formula; symmetry; theory; result
ordered Hf0.5Zr0.5Pt; Amm2, no. 38; r²SCAN; "states at the Fermi level per eV per atom of its element (Hf 5d) 0.43; states at the Fermi level per eV per atom of its element (Zr 4d) 0.49; states at the Fermi level per eV per atom of its element (Pt 5d) 0.093"
ScHfGe2; Amm2, no. 38; r²SCAN; "states at the Fermi level per eV per atom of its element (Sc 3d) 0.53; states at the Fermi level per eV per atom of its element (Hf 5d) 0.56; states at the Fermi level per eV per atom of its element (Ge 4s) 0.007; states at the Fermi level per eV per atom of its element (Ge 4p) 0.089"
HfAg; P4/nmm, no. 129; r²SCAN; "states at the Fermi level per eV per atom of its element (Hf 5d) 0.63; states at the Fermi level per eV per atom of its element (Ag 4d) 0.029"
HfCu7Al5; Imm2, no. 44; r²SCAN; "states at the Fermi level per eV per atom of its element (Hf 5d) 0.87; states at the Fermi level per eV per atom of its element (Cu 3d) 0.092; states at the Fermi level per eV per atom of its element (Al 3p) 0.23"
CaIrBO5; P-1, no. 2; r²SCAN; "states at the Fermi level per eV per atom of its element (Ca 3d) 0.013; states at the Fermi level per eV per atom of its element (Ir 5d) 0.77; states at the Fermi level per eV per atom of its element (B 2p) 0.008; states at the Fermi level per eV per atom of its element (O 2p) 0.13"
NbS3; P21/m, no. 11; r²SCAN+rVV10; "states at the Fermi level per eV per atom of its element (Nb 4d) 0.53; states at the Fermi level per eV per atom of its element (S 3p) 0.18"
YRhZnSi2; I-4m2, no. 119; r²SCAN; "states at the Fermi level per eV per atom of its element (Y 4d) 0.55; states at the Fermi level per eV per atom of its element (Rh 4d) 0.46; states at the Fermi level per eV per atom of its element (Zn 3d) 0.021; states at the Fermi level per eV per atom of its element (Si 3p) 0.26"
BaAg2AlTe4; I-42m; r²SCAN+rVV10; "states at the Fermi level per eV per atom of its element (Ag 4d) 0.24; states at the Fermi level per eV per atom of its element (Ba 5d) 0.095; states at the Fermi level per eV per atom of its element (Al 3p) 0.067; states at the Fermi level per eV per atom of its element (Te 5s) 0.013; states at the Fermi level per eV per atom of its element (Te 5p) 0.59"
BaBiTeO6; P312, no. 149; r²SCAN; "states at the Fermi level per eV per atom of its element (Ba 5d) 0.026; states at the Fermi level per eV per atom of its element (Bi 6s) 0.47; states at the Fermi level per eV per atom of its element (Bi 6p) 0.002; states at the Fermi level per eV per atom of its element (Te 5s) 0.008; states at the Fermi level per eV per atom of its element (Te 5p) 0.00; states at the Fermi level per eV per atom of its element (O 2p) 0.21"
AgTe4Se7; Cm; r²SCAN+rVV10; "states at the Fermi level per eV per atom of its element (Ag 4d) 0.049; states at the Fermi level per eV per atom of its element (Te 5s) 0.029; states at the Fermi level per eV per atom of its element (Te 5p) 0.42; states at the Fermi level per eV per atom of its element (Se 4p) 0.28"
Mg2AgZn16; R3m, no. 160; r²SCAN; "states at the Fermi level per eV per atom of its element (Ag 4d) 0.037; states at the Fermi level per eV per atom of its element (Zn 3d) 0.007"
Gd4Ni2Zn3; P2/m; r²SCAN; "states at the Fermi level per eV per atom of its element (Gd 5d) 0.74; states at the Fermi level per eV per atom of its element (Gd 4f) 0.039; states at the Fermi level per eV per atom of its element (Ni 3d) 0.28; states at the Fermi level per eV per atom of its element (Zn 3d) 0.008"